Task: estimate the r2SCAN result for an O atom (bonded to 1 In and 3 Zn; 3.87 Å from the defect) at interstitial H (charge -1; as a hydroxyl; nearest metals Ga at 2.4 Å, Zn at 2.5 Å, Zn at 2.6 Å, Ga at 2.8 Å and Ga at 3.0 Å) in amorphous InGaZnO_x (In/Ga/Zn molar ratio 1/1/4) (remark: not checked against measurements; a learned potential made the glass; it may ionize in a larger cell; metals trap two of the electrons, and in HSE06 such forms are almost never as stable as charge +1; without the cell's charged background, about 0.2 eV higher per unit of positive charge; with the core hole its sign may differ).
Answer: initial-state O 1s binding energy relative to the average for oxygen in the defect-free film -0.31 eV and initial-state O 1s core-level binding energy shift relative to the same atom in the defect-free structure -0.09 eV

Q: What does rev-vdW-DF2 give for the reaction C2* → 2 C* on Si-terminated tetragonal WSi2(112) (remark: the surface itself rearranges)?
A: The C–C distance at the transition state (breaking bond) is 2.17 Å, the transition-state imaginary-mode wavenumber with immobile slab atoms, sign dropped is 346 cm-1, the net Bader charge of the adsorbate at the transition state is -3.01 e and the change in forward activation energy on including zero-point energy is -0.05 eV.

Task: estimate the HSE06 at r²SCAN's lattice result for C on Si's site next to interstitial O in alpha-quartz SiO2 (P3221) (charge +1, C1 symmetry).
Answer: mean C–O distance (defect C to 3 O neighbours) 1.277 Å and length of the defect's O-O bond 1.318 Å

Task: estimate the r²SCAN+rVV10 result for the band of the rock of CH3 bonded to N (mixed with the rock of CH3 bonded to C; the higher in wavenumber of 2 such; one mode per cell) at the reacting site after the step Si-H* + Hf(NEtMe)4 → Si-NEtMe* + HfH(NEtMe)3 on H–Si(100)(2×1) with one Si–H bond per dimer atom (simulation cell of 1.2 nm²) (remark: the product may have lower forms).
Answer: harmonic normal-mode frequency 1240 cm-1

Task: estimate the optB88-vdW//rev-vdW-DF2 result for the reaction Ti(C6H6)* → Ti(cyclo[CCHCHCHCHCH])* + H* on Si-terminated C49-TiSi2(021) (axes a < c < b) (remark: this method puts whole depositions too far uphill).
Answer: reaction energy E_rxn, non-interacting separate adsorbates 0.42 eV

Task: estimate the r2SCAN result for β-Ga2O3 (C2/m) with Br on 5.56% of the O sites (3.2×10²¹ cm⁻³) (periodic array of neutral dopants, site beside 3 Ga (1 of them tetrahedral), at the undoped r2SCAN lattice, no spin-orbit coupling) (remark: not checked against measurements).
Answer: calculated undoped host band gap 2.965 eV

Q: What does r²SCAN+rVV10 give for a freestanding AlN thin film with (0001) orientation and 6 cation layers derived from the wurtzite structure (P63mc) (4 H⁺ on the negative surface balanced by as many NH2⁻ on the positive surface, adsorbed in a 33 Å² (2×2) cell) (remark: not checked against measurements; unsure, as the film's gap is nearly or fully closed in r2SCAN+rVV10; includes the effect of the field from its faces' net charge)?
A: The surface excess energy per unit area relative to the parent crystal and gaseous NH3 at 0 K, averaged over both sides is 0.984 J/m2, the energy relative to bulk wurtzite (P63mc) and isolated NH3 at 0 K is 170.6 meV per cation and the formation energy per pair of surface charges from the clean film and NH3 (negative when energetically favoured) is -3.139 eV.

Task: estimate the HSE06 on r²SCAN geometries result for a Ga atom (bonded to 4 O; 3.99 Å from the defect) (the higher in coupling of 2 such) at an O vacancy (charge 0; the missing O was bonded to 1 In, 1 Ga and 2 Zn; nearest metals Ga at 1.8 Å, In at 2.3 Å, Zn at 2.5 Å, Zn at 2.5 Å and Zn at 3.2 Å) in amorphous InGaZnO4 (remark: such values missed their lab check; a learned potential made the glass).
Answer: ⁷¹Ga quadrupolar coupling constant C_Q 19.2 MHz

Task: estimate the RPBE//rev-vdW-DF2 result for CH2C(C)CH2(a) → CH2CC(a) + CH2(a) on the ruthenium (10-11) surface.
Answer: forward barrier Ea,fwd, referenced to the adsorbed reactant 0.83 eV

Task: estimate the RPBE on r²SCAN geometries result for the recoil ejection of Cl from the surface of pristine Cu(110) after an uptake of 1.4 Cl atoms nm⁻² (chlorine at the very top of the slab, attached through 2 Cl–Cu bonds, recoiling perpendicularly outward, 0 K, 0.72 nm² cell) (remark: the same calculation in r2SCAN missed its lab check on differences between elements' cohesive energies).
Answer: vertical dissociation energy for removing a neutral chlorine atom at fixed geometry 3.20 eV

Q: What does PBEsol give for P21/c Hf0.5Zr0.5O2 co-doped with 6.25% La and 6.25% Sc on the cation sublattice, charge-compensated by vacancies on 3.12% of O sites (zero stress, one Hf14Zr14La2Sc2O62 special quasirandom structure (SQS))?
A: The mean static k value at fixed strain is 19.8, the smallest eigenvalue of the static εr tensor at zero strain change is 17.0, the intermediate principal static dielectric constant at constant strain is 20.4 and the highest principal static k value at fixed strain is 22.0.

Task: estimate the rev-vdW-DF2 result for CH2CHCHCCH2(a) → CH2CCHCCH2(a) + H(a) on the Mo(111) facet.
Answer: d(C–H) at the transition state for the bond being cleaved 1.48 Å, transition-state imaginary-mode wavenumber with immobile slab atoms, sign dropped 1016 cm-1, net Bader charge of the adsorbate at the transition state -1.79 e and change in forward activation energy on including zero-point energy -0.18 eV

Task: estimate the PBE0-D3(BJ)//ωB97X-D3(BJ) result for the formation of the SnF3(NH3)⁺/F⁻ ion pair in electron collisions with free SnF4(NH3) molecules (remark: not checked against measurements).
Answer: minimum energy thermochemically required for the reaction at 0 K 9.17 eV

Task: estimate the rev-vdW-DF2 result for CH2CC(C)CHCHC adsorbed on the Ni/Si termination of NiSi(111).
Answer: net QTAIM charge on the adsorbate -3.54 e, ΔΦ (after minus before adsorption) at one adsorbate per 1.16 nm² -0.56 eV and highest harmonic wavenumber of the adsorbate 3107 cm-1

Q: What does B2GP-PLYP-D3(BJ)//ωB97X-D3(BJ) give for electron-impact cracking of MoCl3(NH2) gas to MoCl3⁺ + NH2 + 2e⁻ (remark: not checked against measurements)?
A: The minimum energy thermochemically required for the reaction at 0 K is 12.01 eV.

Task: estimate the HSE06 result for an O dangling bond (backed by one Ge) near the interface of GeO2 on Ge(001) (5.0 Å into the amorphous GeO2 from interface 2) (remark: one site in one model).
Answer: total spin magnetic moment (q = -1) 0.00 Bohr magnetons, shortest bond length of the O atom, to Ge, charge state -1 1.652 Å and intrinsic atomic orbital (IAO) partial charge of O in charge state -1 -0.94 e

Task: estimate the ωB97M-V//r²SCAN+rVV10 with a CCSD(T) cluster correction result for the etch step (*N)2(*NH)Si(NH2) + HBr(g) → (*N)2(*NH)SiBr + NH3(g) (HBr replacing NH2) on beta-Si3N4 (0001) surface bearing 6.0 NH2 and 6.0 NH per nm² (cell area 1.50 nm²) (remark: not checked against measurements).
Answer: energy of the separated products relative to the separated reactants -0.40 eV, energy of the adsorbed product state with respect to the separated reactants -0.67 eV and desorption energy of the product molecule 0.27 eV

Q: What does r2SCAN give for an O atom (bonded to 3 In and 1 Zn; 2.47 Å from the defect) at interstitial H (charge -1; as H on metal; nearest metals Zn at 1.7 Å, In at 2.0 Å, Zn at 2.7 Å, In at 2.8 Å and In at 3.2 Å) in amorphous indium-zinc oxide (2:1 In:Zn) (remark: not checked against measurements; a learned potential made the glass; usually not the lowest form at this charge; without the cell's charged background, about 0.2 eV higher per unit of positive charge; with the core hole its sign may differ)?
A: The initial-state O 1s binding energy relative to the average for oxygen in the defect-free film is 0.03 eV and the initial-state O 1s core-level binding energy shift relative to the same atom in the defect-free structure is 0.00 eV.

Q: What does DLPNO-CCSD(T)/CBS//B3LYP-D4 plus ωB97M-V/SMD solvation give for H3PO4 + Si(OH)3(OSiF3) → Si(OH)3(OP(O)(OH)2) + SiF3(OH) in water (non-ionized species at 1 mol·L⁻¹ in pure water, solvent not modeled explicitly) (remark: checked against only a few measurements)?
A: The change in Gibbs energy on reaction at 25 °C is 7.2 kJ mol⁻¹.

Task: estimate the ωB97X-D3(BJ) result for the gas-phase reaction Ru(TMM)(CO)2 + CH4 → RuH(CH3)(TMM)(CO)2 (tmm: trimethylenemethane) (remark: a species has a lower, rearranged form).
Answer: C–H distance in the product (broken bond) 2.06 Å, Mayer bond order of the broken C-H bond in the product 0.13, Ru-C distance in the product (new bond) 2.08 Å, product Mayer bond order for the newly created Ru–C bond 0.95, Ru-H distance in the product (new bond) 1.56 Å and product Mayer bond order for the newly created Ru–H bond 0.82

Q: What does PBEsol give for B2 MgAg (after r2SCAN structural relaxation)?
A: The ρ₀λ product (constant mean free path approximation) is 9.17 ×10⁻¹⁶ Ω m².

Task: estimate the HSE06 result for Os on Zr's site in monoclinic ZrO2 (P21/c) (net spin 1 μB at charge -3 and 0 μB at charge -4, in a metastable form at charge -3) (remark: one charge is never the lowest (negative U)).
Answer: total mass-weighted distortion ΔQ (-3/-4) 1.97 amu^½ Å and ΔR_max between charge states -3 and -4 0.14 Å

Q: What does r²SCAN+rVV10 give for the reaction MoO2Cl2 → MoO2Cl* + Cl* (dissociative adsorption) on unpassivated Ag(111) surface (surface supercell of 1.15 nm²)?
A: The zero-point vibrational energy (ZPVE) correction to the adsorption energy of the reactant before it reacts is -0.01 eV and the zero-point correction to ΔE_rxn, from the separated reactants to the product is -0.02 eV.

Q: What does r2SCAN give for an O atom (bonded to 3 Ga; 2.75 Å from the defect) at an O vacancy (charge +2; the missing O was bonded to 3 Ga; nearest metals Ga at 2.1 Å, Ga at 2.1 Å, Ga at 2.3 Å, Ga at 2.7 Å and Ga at 3.1 Å) in amorphous Ga2O3 (a-Ga2O3) (remark: not checked against measurements; a learned potential made the glass; without the cell's charged background, about 0.2 eV higher per unit of positive charge; with the core hole its sign may differ)?
A: The initial-state O 1s binding energy relative to the average for oxygen in the defect-free film is 0.20 eV and the initial-state O 1s core-level binding energy shift relative to the same atom in the defect-free structure is 0.48 eV.

Q: What does r²SCAN+rVV10 give for graphene-supported Ru_6 cluster (energetically preferred flat adsorption geometry)?
A: The smallest Ru-Ru separation within the cluster is 2.30 Å, the shortest distance to a surface C atom is 2.10 Å, the qB(cluster) is 1.13 e, the sum of the Hirshfeld spin moments of the cluster atoms is 5.9 Bohr magnetons and the E_adh (vs. isolated cluster at its as-adsorbed geometry, positive if bound) is 2.90 eV.

Q: What does r²SCAN-D4//ωB97X-D3(BJ) give for the reactant complex of the gas-phase oxidative addition RhCl(CO) + HCl → RhHCl2(CO) (triplet) (remark: not checked against measurements)?
A: The ΔH_298 with respect to the isolated reactants is -50.0 kJ mol⁻¹.

Task: estimate the r²SCAN+rVV10 result for Bi substituting for O in free-standing monolayer BiOCl (remark: a further charge may be stable).
Answer: lowest-energy charge state for a mid-gap Fermi level 1 e

Task: estimate the RPBE//rev-vdW-DF2 result for CH3N(C)CHCH(O)N(CH)CH3(a) → CH3N(C)CH(O)CHN(C)CH3(a) + H(a) on the Co(0001) facet (remark: not checked against measurements).
Answer: reaction energy E_rxn, non-interacting separate adsorbates -0.62 eV

Q: What does a collision-limit estimate on ωB97M-V//PBE0-D3(BJ) give for the gas-phase reaction P(CF3)3 → P(CF3)2 + CF3 (remark: not checked against measurements)?
A: The log10 of an upper bound on the high-pressure rate constant in s⁻¹ at 200 °C is -12.5, the log10 of an upper bound on the high-pressure rate constant in s⁻¹ at 300 °C is -6.8 and the log10 of an upper bound on the high-pressure rate constant in s⁻¹ at 400 °C is -2.8.

Task: estimate the r²SCAN+rVV10 result for the band of the bend of GeH bonded to three Ge (2 modes per cell) at the reacting site after the step Ge-H* + HfCl4 → Ge-HfCl3* + HCl on H–Ge(100)(2×1) with one Ge–H bond per dimer atom (simulation cell of 1.3 nm²) (remark: the product may have lower forms).
Answer: harmonic band position averaged over modes with intensities as weights 562 cm-1 and harmonic band position after H → D exchange 402 cm-1

Q: What does PBEsol ΔSCF on r²SCAN geometries give for Y at the Ti position in anatase (titanium(IV) oxide) (charge -1, atom: O with 2 Ti at 1.91 to 1.93 Å and 1 Y at 2.24 Å, 2.2 Å from the defect) (remark: such values missed their lab check)?
A: The binding-energy shift of the O 1s photoemission peak from its position in the defect-free material is -0.31 eV.

Task: estimate the r²SCAN+rVV10 result for one HF molecule in a-SiCN:H (39 at.% H, Si36N22C28H54) (site of lowest insertion energy in one supercell, nearest atom of the unperturbed glass 2.23 Å from its center, tightest contact H–N 1.54 Å) (remark: not checked against measurements; the glass is a bond-switching model; for the intact gas, which may also react with the glass).
Answer: dissolution energy (referenced to the free gas, negative if favorable) -0.86 eV and ΔZPE of dissolution 0.05 eV